DFT results

crystal & functional & remark & result \\
\hline
surface step MoO(C$_2$H$_5$)Cl$_2$* + H* → MoOCl$_2$* + C$_2$H$_6$* on the (110) face of molybdenum & harmonic transition-state theory on RPBE//rev-vdW-DF2 & the saddle is only one stage's, and another may be higher; DFT didn't follow the whole path & log10 of the forward rate constant in s⁻¹ at 200 °C, per site at unit coverages -1.5; log10 of the forward rate constant in s⁻¹ at 300 °C, per site at unit coverages 1.0; log10 of the forward rate constant in s⁻¹ at 400 °C, per site at unit coverages 2.8; log10 of the reverse reaction rate per site in s⁻¹ at unit coverages and 300 °C -0.4 \\
carbon-depositing step CCHCHCH(C)O* → CCHCHCHO* + C* on the (10-11) face of ruthenium & harmonic transition-state theory on r²SCAN+rVV10//rev-vdW-DF2 & the same calculation in rev-vdW-DF2 missed its lab check on barriers & log10(k$_f$/s⁻¹) at 200 °C 6.2; log10(k$_f$/s⁻¹) at 300 °C 7.4; log10(k$_f$/s⁻¹) at 400 °C 8.3; log10 of the reverse reaction rate per site in s⁻¹ at unit coverages and 300 °C -5.3 \\